We ran r2SCAN on B4 Mg3 Mn3 O12 (R3, no. 146) and found that its net magnetic moment μ is 0.2 μ_B/atom.
We ran PBEsol on Fe2PtNi5 (Pmmm) and found that its net magnetic moment μ is 1.2 μ_B/atom.
We ran PBEsol on O6 Ru1 Sr2 Zr1 (I4/m, no. 87) ((001) biaxial strain, ε∥ = +2%, ε⊥ = 0) and found that its net magnetic moment μ is 0.2 μ_B/atom.
When Al8 Co3 Cu3 Ni2 (Pmm2, no. 25) (P = 5 GPa) is calculated with LDA (remark: doubtful: the smearing may have much effect on the result), the net magnetic moment μ is 0.0 μ_B/atom.
When C1 Cr2 Hf1 N2 (I4/mmm, no. 139) is calculated with PBE (remark: not the ground state), the net magnetic moment μ is 0.9 μ_B/atom.
We ran rVV10 on iron phosphorus trisulfide (FePS3) (C2/m, no. 12) and found that its net magnetic moment μ is 0.8 μ_B/atom.
When Pb2 S6 Ti1 V1 (Pmm2, no. 25) ((001) plane strained biaxially by +0.8%) is calculated with LDA, the net magnetic moment μ is 0.1 μ_B/atom.
When Co1 Mg3 O4 (Pm, no. 6) is calculated with PBEsol, the net magnetic moment μ is 0.0 μ_B/atom.